formula & space group & functional & result \\
\hline
Al$_3$Cm$_3$Si$_3$O$_{12}$N$_2$ & C2, monoclinic & DFT (r2SCAN) & hole mass m$_h$ at 5 degrees from [10−1] 2.1 mₑ; m$_h$* (∥ b) 3.0 mₑ; effective mass of holes at 25° to the ab-plane normal 12 mₑ \\
Tl$_5$NpO$_6$ & C2/m, monoclinic & DFT (r2SCAN) & effective mass of holes at 13° to the ab-plane normal 1.0 mₑ; m$_h$* (∥ b) 1.2 mₑ; m$_h$ at 13° to [100] 1.8 mₑ \\
C$_{11}$H$_{14}$ClNO & P-1, triclinic & r2SCAN+rVV10 & effective hole mass along a direction 12 degrees from the crystallographic b axis 2.9 mₑ; m* of holes at 12° from the c-axis 6.7 mₑ; m* of holes at 2° from the normal to (100) 40 mₑ \\
LaSc(AsO4)2 & P-3m1 & DFT (r2SCAN) & m* of holes parallel to the (001) plane 5.4 mₑ; c-axis hole effective mass 7.7 mₑ \\
Ca$_2$N$_2$At & C2/c, monoclinic & DFT (r2SCAN) & m$_h$* (∥ b) 1.3 mₑ; m* of holes at 3° from the c-axis 1.8 mₑ; m* of holes at 3° from the normal to (100) 24 mₑ \\
LiFe$_2$OF$_5$ & Pc, monoclinic & r2SCAN+U & m$_h$* (∥ b) 5.8 mₑ; m$_h$ at 10° to [100] 5.9 mₑ; effective mass of holes at 10° to the ab-plane normal 14 mₑ \\
NaMg$_2$AlF$_8$ & Cmmm, orthorhombic & DFT (r2SCAN) & m$_h$* (∥ b) 3.1 mₑ \\
Rb3TbDy2O6 & C2/m & DFT (r2SCAN) & hole effective mass along the a axis 1.9 mₑ; m$_h$* (∥ b) 2.0 mₑ; m$_h$* (⊥ ab plane) 3.6 mₑ \\
TcHBrCl$_6$ & P1, triclinic & r2SCAN+rVV10 & hole mass m$_h$ at 25 degrees from [01−1] 10 mₑ; hole mass m$_h$ at 27 degrees from [10−1] 19 mₑ \\
PrSCl & P2$_1$/c, monoclinic & r2SCAN+rVV10 & c-axis hole effective mass 0.42 mₑ; m$_h$* (∥ b) 2.7 mₑ \\
C10H8N6 & P21/c & r2SCAN+rVV10 & c-axis hole effective mass 1.8 mₑ; m$_h$* (∥ b) 3.0 mₑ \\
Ca$_3$Ce$_2$HfN$_6$ & C2/m, monoclinic & DFT (r2SCAN) & m$_h$* (∥ b) 1.2 mₑ; m$_h$ at 2° to [100] 1.2 mₑ; effective mass of holes at 2° to the ab-plane normal 2.6 mₑ \\
RbHg(OCN)$_3$ & Pnma, orthorhombic & DFT (r2SCAN) & m$_h$* (∥ b) 3.9 mₑ; hole effective mass along the a axis 4.4 mₑ \\
Ca$_9$O$_2$F$_{14}$ & P-3, trigonal & DFT (r2SCAN) & m* of holes parallel to the (001) plane 18 mₑ \\
NaTlMoBr6 & P-31c & r2SCAN+U+rVV10 & m* of holes parallel to the (001) plane 2.6 mₑ; c-axis hole effective mass 6.3 mₑ \\
CsAcS2 & R-3m & r2SCAN+rVV10 & m* of holes parallel to the (001) plane 1.7 mₑ; c-axis hole effective mass 2.2 mₑ \\
CsRb$_2$Au$_3$P$_2$ & R-3m, rhombohedral & r2SCAN+rVV10 & m* of holes parallel to the (001) plane 0.87 mₑ; c-axis hole effective mass 0.66 mₑ \\
Tl$_3$GeTe$_3$ & P-1, triclinic & r2SCAN+rVV10 & hole mass m$_h$ at 18 degrees from [1−1−1] 0.37 mₑ; hole mass m$_h$ at 6 degrees from [11−1] 1.1 mₑ; hole mass m$_h$ at 14 degrees from [101] 4.6 mₑ \\
ZnCoCl$_4$ & C222$_1$, orthorhombic & r2SCAN+U+rVV10 & hole effective mass along the a axis 4.8 mₑ; m$_h$* (∥ b) 5.8 mₑ; c-axis hole effective mass 9.4 mₑ \\
C$_{12}$H$_8$F$_3$N$_3$O & P-1, triclinic & r2SCAN+rVV10 & m$_h$ at 2° to [100] 3.5 mₑ; hole mass m$_h$ at 28 degrees from [01−1] 22 mₑ \\
K$_2$BaRhO$_4$ & I-4m2, tetragonal & DFT (r2SCAN) & m* of holes parallel to the (001) plane 4.7 mₑ; c-axis hole effective mass 5.8 mₑ \\
Rb$_6$GeBr$_8$ & R-3, rhombohedral & r2SCAN+rVV10 & m* of holes parallel to the (001) plane 11 mₑ; c-axis hole effective mass 22 mₑ \\
ordered Mg$_{0.9375}$Zn$_{0.0625}$O & P4/mmm, tetragonal & DFT (r2SCAN) & m* of holes parallel to the (001) plane 2.0 mₑ \\
CsAu$_2$F$_7$ & C2/c, monoclinic & DFT (r2SCAN) & m$_h$* (∥ b) 3.9 mₑ; m* of holes at 17° from the c-axis 6.5 mₑ; m* of holes at 17° from the normal to (100) 20 mₑ \\
RbAg$_2$HfF$_8$ & C2/m, monoclinic & DFT (r2SCAN) & m$_h$ at 4° to [100] 6.8 mₑ; effective mass of holes at 4° to the ab-plane normal 9.1 mₑ; m$_h$* (∥ b) 10 mₑ \\
KPt3AlO8 & Cm & DFT (r2SCAN) & m* of holes at 17° from the normal to (100) 1.9 mₑ; m$_h$* (∥ b) 4.6 mₑ; m* of holes at 17° from the c-axis 5.7 mₑ \\
C$_{12}$H$_{10}$N$_4$O$_2$ & P2$_1$/c, monoclinic & r2SCAN+rVV10 & m$_h$* (∥ b) 4.6 mₑ; m* of holes at 2° from the c-axis 15 mₑ; m* of holes at 2° from the normal to (100) 18 mₑ \\
Cu$_2$GaBSe$_4$ & I-4, tetragonal & DFT (r2SCAN) & m* of holes parallel to the (001) plane 0.89 mₑ; c-axis hole effective mass 0.68 mₑ \\
Na$_2$PbTcCl$_8$ & P2/m, monoclinic & r2SCAN+rVV10 & effective hole mass m$_h$ parallel to [101] 0.33 mₑ; m$_h$* (∥ b) 18 mₑ \\
NaSrCuF$_6$ & P312, trigonal & DFT (r2SCAN) & m* of holes parallel to the (001) plane 30 mₑ \\
CsKAu$_4$P$_2$ & I-4m2, tetragonal & r2SCAN+rVV10 & m* of holes parallel to the (001) plane 0.36 mₑ; c-axis hole effective mass 1.9 mₑ \\
Ag2TiV2S6 & C2/m & DFT (r2SCAN) & hole effective mass along the a axis 1.4 mₑ; m$_h$* (∥ b) 2.2 mₑ \\